DFT results

h-BN (P6$_{3}$/mmc), defect pair of a Be-on-B substitution and a N monovacancy, at the measured lattice, charge -1, spin 1/2, about C2v symmetry, nucleus: B with 2 N at 1.47 to 1.52 Å, with the most spin, mean of 2 alike by hybrid DFT (HSE06) (remark: in a test radical the isotropic part was over 25% off the all-electron value) → a$_{iso}$(¹¹B) 13.1 MHz, axial part b of the boron-11 hyperfine tensor (where A∥ = a + 2b) 17.0 MHz